beryllium phosphide (Be3P2) (Pmma, #51) by r²SCAN+rVV10 → volume per atom 13.2 Å³ per atom